{"formula": "CdNi2TeO6", "sg": "R3", "xc": "r2SCAN+U", "sizes of spin moments (with spin-orbit coupling, Ni) [μB]": 1.68}
{"formula": "Li2MnHf2Se6", "sg": "C2/m", "xc": "r2SCAN", "sizes of spin moments (with spin-orbit coupling, Mn) [μB]": 4.40}